Calculated properties

Formula  Symmetry  Theory  B0 [GPa]
ordered In0.5AlGa0.5PBi  Amm2  DFT-HSE06  58
MgPd2Al  Fm-3m  DFT (LDA)  150
Hf2Ti2C  P-3m1  MACE-MPA-0 (machine-learned potential)  119
ordered YTe0.5S0.5  R-3m  DFT-PBEsol  82
BaSrIrNiO6  F-43m  DFT-PBEsol  155
RbYIn2I6  R3  DFT-r2SCAN  11
La2Ni2GeP  P-6m2  MACE-MPA-0 (machine-learned potential)  85
Fe2Pd7  Fmmm  EAM (force field)  194